| Formula | System | Functional | Remark | Result |
|---|---|---|---|---|
| bare Ru(0001) | reaction Mo(MeCp)(CO)2(NO) → Mo(MeCp)(CO)2* + NO* (Mo(MeCp)(CO)2(NO) = dicarbonyl(methylcyclopentadienyl)(nitrosyl)molybdenum), 1.01 nm² cell | RPBE//r2SCAN+rVV10 | r2SCAN+rVV10 missed its lab check on barriers | barrier height measured from the adsorbed state 0.68 eV; transition-state level, with the zero of energy at the separated reactants -0.91 eV |
| non-crystalline SiOCN with 11 atom % H (represented by Si40O40N18C10H14) | reaction Si-N + H2O → Si-OH + H-N of one molecule with one Si-N bond, for the bond with the lowest-energy transition state found | PBE0-D3(BJ) on r2SCAN+rVV10 geometries | barely checked against measurements; the glass is a bond-switching model; probably about 0.2 eV too low, to judge by coupled cluster on molecules; the attacked bond doesn't fully break | reaction barrier measured from the molecule's most stable state beside the bond 0.83 eV |
| β-Si3N4(0001) surface with 6.0 NH2/nm² and 6.0 NH/nm² | reaction N-SiH2(NEt2)* + N → N-SiH2(NEtCHMe)* + NH (hydrogen abstraction by a radical; following N-H* + SiH2(NEt2)2 → N-SiH2(NEt2)* + HNEt2; the grafted Si is bonded to one NH of the surface), 1.50 nm² surface cell | RPBE//r2SCAN+rVV10 | not checked against measurements | intrinsic activation energy (adsorbed state to transition state) 0.28 eV; energy of the activated complex with the isolated reactants taken as zero 0.26 eV; reverse barrier from the adsorbed products 0.22 eV; effective activation barrier E_eff (maximum height of any state above any preceding state, desorption included) 0.28 eV |
| H-covered Si(001)-2×1, with its top two layers of Ge | reaction H* + H* → H2(g) (recombinative desorption) at neighbouring atoms of two dimers in one row (Ge-H and Ge-H), surface cell area 2.36 nm² | RPBE//r2SCAN+rVV10 | r2SCAN+rVV10 missed its lab check on barriers | barrier height 1.37 eV; reverse barrier from the adsorbed products -0.01 eV; ΔE‡_overall, largest rise from any state to a subsequent one, desorption step included 1.37 eV |
| fluorine-terminated (0001) surface of α-quartz SiO2 (9.7 F atoms per nm²) | etch step (*O)SiF3 + HF(g) + HF(g) → *OH + HF(g) + SiF4(g) (HF breaking the last Si-O back bond, with a second HF as the proton's relay; once the site has reacted with 1 HF), 1.44 nm² supercell | RPBE//r2SCAN+rVV10 | r2SCAN+rVV10 missed its lab check on barriers; a higher saddle may lie on the way; a lower adsorbed state, with the proton already passed, may exist; the saddle covers only a later part of the step | barrier height ΔE‡ above the adsorbed pre-reaction complex 2.05 eV |
| (111)-oriented Si surface capped with H atoms | reaction BCl3(g) + H* → BCl2* + HCl(g) (exchange with a surface group; the two bonds swap partners) at a surface Si atom, 1.15 nm² surface cell | HSE06-D3(BJ)//r2SCAN+rVV10 with a ωB97M-V cluster correction | not checked against measurements | intrinsic activation energy (adsorbed state to transition state) 1.86 eV; energy of the activated complex with the isolated reactants taken as zero 1.55 eV; reverse barrier from the adsorbed products 1.16 eV; effective activation barrier E_eff (maximum height of any state above any preceding state, desorption included) 1.86 eV |
| clean α-Al2O3(0001) surface | etch step *OH + *OH → *O + H2O(g) (H2O forming from OH and a neighbouring OH; once the site has reacted with 2 HBr), 1.37 nm² supercell | r2SCAN+rVV10 | not checked against measurements; the initial surface may have a lower form | ΔE‡ 1.54 eV; ΔE_overall (maximum of later-state minus earlier-state energy, incl. desorption) 2.92 eV |
| β-ZrF4(-111) | ligand transfer F* + Hacac → acac* + HF, which hands acac to a top Zr atom (originally bonded to 6 F), 1.80 nm² cell | r2SCAN+rVV10 | this method missed its lab check on barriers; a higher saddle may lie on the way; the barrier may be largely the molecule's release from another site | barrier height measured from the adsorbed state 0.98 eV; relative energy of the transition state, with the separated reactants as zero -0.59 eV; reverse barrier from the adsorbed products 0.06 eV; max_(i<j) (E_j − E_i) along the reaction path, including desorption 1.17 eV |
| pristine Mo(110) | reaction [C6H5N]H* + MoOF4 → [C6H5N]MoOF3* + HF at a full inhibitor layer of aniline (bound by aniline → C6H6N* + ½ H2; 2.6 per nm²), 1.54 nm² surface unit cell | r2SCAN+rVV10 | not checked against measurements; the adsorbed precursor is ionized, so this holds only at about one per cell | barrier height measured from the adsorbed state 1.89 eV |
| pristine W(110) | reaction nPrCOOH → C4H7O2* + H* (by C-H scission; nPrCOOH = butanoic acid), 1.13 nm² surface unit cell | rev-vdW-DF2//r2SCAN+rVV10 | r2SCAN+rVV10 missed its lab check on barriers; the adsorbed molecule has a nearly broken bond | barrier height measured from the adsorbed state 0.60 eV |
| bare anatase TiO2(101) | etch step CHF3(g) → CHF2 (on 1 O and 1 Ti) + F (on 1 Ti) (CHF3 breaking its C-F bond), surface unit cell of 1.16 nm² | HSE06-D3(BJ)//r2SCAN+rVV10 | not checked against measurements | barrier height measured from the adsorbed state 1.81 eV; relative energy of the transition state, with the separated reactants as zero 1.37 eV; E_a,rev 2.54 eV; effective barrier, defined as the largest rise from any state to a later state 1.81 eV |
| fluorinated (-111)-oriented slab of monoclinic HfO2 with 18.3 × 10¹⁴ fluorine atoms per cm² | ligand transfer F* + SiCl4 → Cl* + SiFCl3, which hands Cl to a top Hf atom (originally bonded to 5 F and 3 O; already with 1 Cl in place of as many F), surface unit cell of 1.31 nm² | r2SCAN+rVV10 | this method missed its lab check on barriers; a higher saddle may lie on the way; the starting surface has a lower form; the surface is metastable, as it has a lower form | barrier height measured from the adsorbed state 1.23 eV; relative energy of the transition state, with the separated reactants as zero 0.78 eV; reverse barrier from the adsorbed products 0.49 eV; max_(i<j) (E_j − E_i) along the reaction path, including desorption 1.71 eV |
| AlN(10-10) passivated with NH2 on Al and H on N, one on each top-layer atom | reaction N-H* + N-AlEt2* → (N)2AlEt* + C2H6 (later ligand exchange; following N-H* + AlEt3 → N-AlEt2* + C2H6; the grafted Al is bonded to one N and one NH2 of the surface), surface cell area 0.93 nm² | HSE06-D3(BJ)//r2SCAN+rVV10 | r2SCAN+rVV10 missed its lab check on barriers; a higher saddle may lie on the way; a lower path may exist | barrier height 1.44 eV; reverse barrier from the adsorbed products 0.88 eV |
| pristine Cu(111) | reaction SiMe2(nOct)(NMe2) → SiMe2(nOct)* + NMe2* (SiMe2(nOct)(NMe2) = (dimethylamino)dimethyl(octyl)silane), 1.48 nm² surface unit cell | RPBE//r2SCAN+rVV10 | r2SCAN+rVV10 missed its lab check on barriers; crowded by its periodic images | barrier height measured from the adsorbed state 2.22 eV; transition-state level, with the zero of energy at the separated reactants 3.52 eV |
| hydrogen-passivated (2×1) reconstruction of the germanium (001) surface, outside the reaction site | reaction PH2C(CH3)3(g) → PHC(CH3)3* + H* (dissociative adsorption) at the two atoms of one dimer (bare Ge and bare Ge), surface cell area 2.56 nm² | RPBE//r2SCAN+rVV10 | r2SCAN+rVV10 missed its lab check on barriers | ΔE‡ (from the adsorbed state) 0.74 eV; ΔE‡ measured from the infinitely separated reactants 0.33 eV; reverse reaction barrier 0.98 eV |
| clean TiN(100) | reaction Ru(EtCp)2 → C14H17Ru* + H* (by C-H scission, on the surface's metal atoms; Ru(EtCp)2 = bis(ethylcyclopentadienyl)ruthenium) at a full inhibitor layer of 1,3-dimethylimidazol-2-ylidene (bound by IMe → C5H7N2* + ½ H2; 3.4 per nm²), 1.78 nm² surface unit cell | optB88-vdW//r2SCAN+rVV10 | not checked against measurements; its electronic state is in doubt | barrier height measured from the adsorbed state 2.14 eV |
| fluorine-modified bixbyite Y2O3(111) with bridging fluorine at an areal density of 3.1 atoms/nm² | etch step HCl(g) → Cl (on 3 Y) + H (on 1 O) (HCl splitting its H-Cl bond, starting over Y and O), 1.94 nm² supercell | r2SCAN+rVV10 | not checked against measurements; no saddle was found | E_a from the start of the path 0.00 eV |
| H-covered GaN(0001) surface | reaction GaH(g) + H* → GaH2* (insertion in a surface bond) at a surface Ga atom, three out of four top-layer atoms carry H, 1.05 nm² simulation cell | rev-vdW-DF2//r2SCAN+rVV10 | not checked against measurements | ΔE‡ (from the adsorbed state) 1.70 eV; ΔE‡ measured from the infinitely separated reactants -0.70 eV; reverse reaction barrier 1.40 eV |
| alpha-AlF3 (01-12) slab with one surplus AlF3 formula unit on the surface | ligand transfer F* + SiCl(CH3)3 → Cl* + SiF(CH3)3, which hands Cl to the added Al atom (originally bonded to 5 F), surface unit cell of 1.92 nm² | RPBE//r2SCAN+rVV10 | r2SCAN+rVV10 missed its lab check on barriers; the barrier may be largely the molecule's release from another site | barrier height measured from the adsorbed state 1.22 eV; relative energy of the transition state, with the separated reactants as zero 1.26 eV; reverse barrier from the adsorbed products 0.90 eV; max_(i<j) (E_j − E_i) along the reaction path, including desorption 1.26 eV |
| a-Si2N2O surface with 1.7 NH2 nm⁻², 3.4 OH nm⁻² and 3.4 NH nm⁻² | reaction SiCl4 → SiCl3* + Cl*, 1.18 nm² surface unit cell | optB88-vdW//r2SCAN+rVV10 | r2SCAN+rVV10 missed its lab check on barriers; its edge-sharing tetrahedra may be unusually reactive; one patch of a glass that a learned potential made; the slab has a lower form | barrier height measured from the adsorbed state 0.64 eV; transition-state level, with the zero of energy at the separated reactants 0.09 eV |
| pristine Pd(111) surface | etch step NF3(g) → F (on 3 Pd) + NF2 (on 1 Pd) (NF3 breaking its N-F bond), surface unit cell of 1.05 nm² | RPBE//r2SCAN+rVV10 | not checked against measurements; its electronic state is in doubt | barrier height measured from the adsorbed state 0.24 eV; relative energy of the transition state, with the separated reactants as zero 0.59 eV; E_a,rev 1.24 eV; effective barrier, defined as the largest rise from any state to a later state 0.59 eV |
| hydroxylated monoclinic ZrO2(001), with 7.5 bridging OH per nm² | reaction O-H* + O-Hf(NEtMe)3* → (O)2Hf(NEtMe)2* + HNEtMe (later ligand exchange; following O-H* + Hf(NEtMe)4 → O-Hf(NEtMe)3* + HNEtMe; the grafted Hf is bonded to two O and one OH of the surface), 1.07 nm² cell | RPBE//r2SCAN+rVV10 | r2SCAN+rVV10 missed its lab check on barriers | barrier height 0.25 eV; reverse barrier from the adsorbed products 1.18 eV; ΔE‡_overall, largest rise from any state to a subsequent one, desorption step included 0.25 eV |
| pristine Co(0001) | reaction H2 → H* + H*, 0.84 nm² surface unit cell | rev-vdW-DF2//r2SCAN+rVV10 | r2SCAN+rVV10 missed its lab check on barriers | barrier height measured from the adsorbed state 0.06 eV; transition-state level, with the zero of energy at the separated reactants -0.21 eV |